Calculated properties

At the r2SCAN level, RbPaO3 (Pm-3m) shows a theoretical density of 7.19 g cm⁻³, a formation energy ΔE_cp relative to the most competing phases of -161 meV per atom and an atomization energy per atom of 6.49 eV atom⁻¹.

According to r2SCAN+U, scaled to measurement, Mg₁₁BeB₁₈O₃₉ (P3m1, trigonal) has a Mn²⁺ emission energy (r2SCAN+U) of 2.29 eV.

At the r2SCAN level, TiVMnFe (F-43m, cubic) shows an average vacancy-set energy of 1.80 eV.

According to r2SCAN, Ba3Lu2O5I2 (I4/mmm) has an incompressibility of 33 GPa.

According to rev-vdW-DF2, PtBr₂F₂ (Pmna, orthorhombic) has a volume of 18.9 Å³ per atom.

At the r2SCAN level, Zr₃BeSi₃ (Cmcm, orthorhombic) shows an average vacancy-set energy of 2.37 eV.

According to r2SCAN, Ca₄Sc₂Ir₃O₄ (I4/mmm, tetragonal) has a volume of 14.7 Å³ per atom.

According to r2SCAN, Hf2Ni2InSb (I-42d) has an incompressibility of 136 GPa.

At the r2SCAN level, the (010) facet of ZnAl₄P₂Se₄ (C222, orthorhombic) shows a γ_surf of 0.51 J m-2.

According to r2SCAN, the (001) facet of K₄Ba(CN₂)₂S (I4/mmm, tetragonal) (remark: may be polar) has a γ_surf of 0.74 J m-2.

According to r2SCAN+rVV10, CsLa₂YTe₄ (R-3m, rhombohedral) has a net magnetic moment μ of 0.00 μB/atom.

According to r2SCAN, TcGe₂ (C2/m, monoclinic) has an E_f of -0.13 eV atom⁻¹.